Computed values

Q: What does r2SCAN+rVV10 give for antipolar o-HfO₂ (Pbca) with 6.25% Ca cation substitution compensated by 3.12% vacancies on the O sublattice (Hf₃₀Ca₂O₆₂ SQS supercell, one configuration, matched to the polar phase's (001) plane at +2% biaxial strain, own lowest-energy orientation)?
A: The effective coordination of Ca atoms is 5.9, the average bond distance of Ca to its bonded neighbors is 2.328 angstrom, the effective coordination of Hf atoms is 6.6, the average bond distance of Hf to its bonded neighbors is 2.136 angstrom, the effective coordination of O atoms is 3.4 and the average bond distance of O to its bonded neighbors is 2.140 angstrom.